Cu5GaAl2 (I4/mmm, No. 139) was studied in DFT (r2SCAN), where its bulk modulus B0 equals 143 GPa.
Within DFT (r2SCAN), Pt2GeSi (Pmc21, No. 26) is found to have an average net Bader charge per Pt atom of -0.88 e, an average net Bader charge per Ge atom of 0.66 e and an average net Bader charge per Si atom of 1.11 e.
Within r2SCAN+rVV10, C6H8K2O8 (P21/c, No. 14) is found to have an E(VB) − E(VB−1) of 0.00 eV.
Within DFT (r2SCAN), PdPt5As (P4/mmm, No. 123) is found to have an arsenic 4p occupation number per atom of 3.3 and a centre of gravity of the occupied As 4p states with respect to the Fermi energy of -6.02 eV.
Na4CuMo3O12 (P-1, No. 2) was studied in r2SCAN shifted to the HSE06 gap, where its refractive index for 589 nm light polarised at an angle of 44° to the b-axis equals 1.83, its index of refraction at 44° to the a-axis for a wavelength of 589 nm equals 1.86 and its refractive index for 589 nm light polarised at an angle of 53° to the b-axis equals 1.87.
CaCuAlSi2 (I-4m2, No. 119) was studied in DFT (r2SCAN), where its Cu quadrupolar coupling constant CQ (absolute value) equals 9.02 MHz, its highest ν_NQR(Cu) equals 4.51 MHz, its main component Vzz of the EFG tensor at Al equals -1.28 ×10²¹ V/m², its EFG asymmetry parameter η at the Al site equals 0.00, its Al quadrupolar coupling constant CQ (absolute value) equals 4.53 MHz and its highest ν_NQR(Al) equals 1.36 MHz.
Mg5Au (Cmcm) was studied in DFT (r2SCAN), where its Au 5d partial density of states at the Fermi level per eV per Au atom equals 0.031.
LaNiIO6 (P312) was studied in r2SCAN shifted to the HSE06 gap, where its n(0) equals 1.91, its electronic contribution to the dielectric constant equals 3.66, its RI at 589 nm equals 1.95, its optical anisotropy Δn in the long-wavelength limit equals 0.039, its birefringence at 589 nm equals 0.046 and its Abbe number equals 37.
Within r2SCAN+rVV10 shifted to the HSE06 gap, LaSiTe3 (P21/c, No. 14) is found to have a n(0) of 3.03, an electronic contribution to the dielectric constant of 9.16, a RI at 589 nm of 3.55, an optical anisotropy Δn in the long-wavelength limit of 0.049, a birefringence at 589 nm of 0.049 and a photon energy at which the direct absorption coefficient reaches 1 μm⁻¹ of 2.25 eV.
Within r2SCAN + spin-orbit coupling, Rb2AsP2 (Fmmm) is found to have a spin splitting ΔEVB of 0.00 meV, a valence-band spin-splitting coefficient α of 0.00 eV Å, a spin splitting of the conduction band of 0.00 meV and a conduction-band spin-splitting coefficient α of 0.00 eV Å.
Within DFT (r2SCAN), CaPtGe2 (Cmcm, No. 63) is found to have a distance between nearest germanium atoms of 2.44 angstrom, a minimum platinum–germanium bond distance d_min of 2.48 angstrom, a minimum calcium–germanium bond distance d_min of 3.01 angstrom and a minimum calcium–platinum bond distance d_min of 3.25 angstrom.
LaAu3In (Cmcm) was studied in DFT (r2SCAN), where its rigidity modulus equals 12.0 GPa, its Young's modulus equals 34.4 GPa, its Poisson's ratio (μ) equals 0.43, its mass per unit volume equals 12.1 g/cm^3, its B equals 74.6 GPa and its universal anisotropy equals 5.7.
Ta4W3 (R-3m, No. 166) was studied in DFT (r2SCAN), where its N(EF) including spin-orbit coupling equals 0.86 per eV per atom and its cohesive energy per atom with spin-orbit coupling (SOC) equals 7.61 eV/atom.
ZnNiTe3O8 (C2, No. 5) was studied in hybrid DFT (HSE06), where its largest unsigned sphere-projected magnetic moment among nickel sites equals 1.72 Bohr magnetons.
Within DFT (r2SCAN), Zr5Rh4Zn (P4/mmm, No. 123) is found to have a formation energy from the elements of -0.70 eV/atom.
Within DFT (r2SCAN), La2Pd4CuSi3 (P-4m2, No. 115) is found to have a DOS at EF of 0.50 per eV per atom.